We ran ωB97M(2) with measured sublimation enthalpies and rev-vdW-DF2's formation energy of the solid on the reaction Ru(tmm)(CO)3(g) + Al(CH3)3(g) → RuAl(s) + 2 CH3CCH(g) + 3 CO(g) + 3/2 H2(g) + CH4(g) (tmm: trimethylenemethane) (remark: the same calculation in ωB97M-V missed its lab check) and found that its heat of reaction at 298 K (ΔH) is 3.57 eV. When an O vacancy with added H near the interface of SiO2 on the polar faces of 4H-SiC (depth 0.7 Å in a-SiO2 from interface 2, on C-face 4H-SiC (000-1)) is calculated with DFT-HSE06 (remark: one site in one model), the net spin moment, q = -1 is 0.00 μ_B, the nearest-neighbor distance of the H atom, to Si, charge state -1 is 1.448 Å and the q_IAO(H), charge state -1 is -0.18 e. We ran r2SCAN+rVV10//rev-vdW-DF2 on the reaction AlH(CH3)2* → AlH(CH3)* + CH3* on Al/Ir-terminated IrAl(110) precovered with 9.8 F per nm² (1.02 nm² cell) (remark: the same calculation in rev-vdW-DF2 missed its lab check on clean surfaces' barriers; the layer has a lower arrangement that the search missed; the saddle has no imaginary mode on a rigid slab; the surface itself rearranges; the layer rearranges into a higher form than its reference, and a lower one may exist; the search may have missed a lower arrangement of the layer; may include a further rebuilding of the surface) and found that its E_TS relative to the gas-phase reactant is -4.44 eV. We ran RPBE on r2SCAN geometries on Be migration by the vacancy mechanism in TiAl3 (I4/mmm) (on Al's site, paired with a vacancy of Al, rich limits set by the pure elements or spontaneous vacancies, ignoring other compounds) (remark: the same calculation in r2SCAN missed its lab check; diffusion in real samples may be far faster) and found that its Ti-rich activation energy for diffusion via equilibrium vacancies is 2.78 eV and its Al-rich activation energy for diffusion via equilibrium vacancies is 3.29 eV. We ran r2SCAN+rVV10 on an S atom (in CH3O3S; bonded to 3 O and C; accepting an H bond from O) of reacted MeSO3H (split into CH3O3S (on Cu) and H (on O)) on clean Cu2O(111) (adsorption density 0.81 nm⁻²) (remark: another termination may be more stable; the surface is metastable, as it has a lower form; includes a rearrangement of the slab; other products may be lower) and found that its shortest S–O bond is 1.45 Å, its longest S-O bond distance is 1.50 Å, its bond distance R(S–C) is 1.76 Å, its length of the hydrogen bond accepted from oxygen, measured between H and the acceptor is 2.58 Å and its height relative to the topmost heavy atom of the surface before adsorption is 2.1 Å. When O replacing P adjacent to an interstitial H atom (O_P–H_i) in GaP (charge +2, Cs symmetry, atom: the defect's O, with 1 H and 2 Ga as neighbours) is calculated with DFT-r2SCAN, the single-atom spring constant k_max along the stiffest direction with all other atoms clamped is 47.7 eV/Å², the self-force constant along the middle principal axis with the rest of the lattice frozen is 8.83 eV/Å² and the self-force constant along the softest principal axis with the rest of the lattice frozen is 4.48 eV/Å². When Nb replacing Hf adjacent to an interstitial F atom (Nb_Hf–F_i) in m-HfO2 (charge +1, spin 1/2, about C1 symmetry, nucleus: O with 1 F at 2.09 Å, 3 Hf at 2.18 to 2.23 Å and 1 O at 2.23 Å, with the most spin) is calculated with r2SCAN on HSE06 geometries (remark: in a test radical the isotropic part was over 25% off the all-electron value), the ¹⁷O isotropic hyperfine coupling constant is -105 MHz and the anisotropic ¹⁷O hyperfine coupling constant b (A∥ = a + 2b) is -110 MHz. When a Ga atom (bonded to 5 O; 3.01 Å from the defect) at interstitial H (charge -1; as a hydroxyl; nearest metals Zn at 2.5 Å, Ga at 2.6 Å, Ga at 2.6 Å, Zn at 2.7 Å and Zn at 2.9 Å) in a-GaZnO (Ga:Zn = 1:1) is calculated with DFT-r2SCAN (remark: such values missed their lab check; a learned potential made the glass; metals trap two of the electrons), the NQCC C_Q for Ga-71 is 18.7 MHz and the electric field gradient asymmetry parameter is 0.41.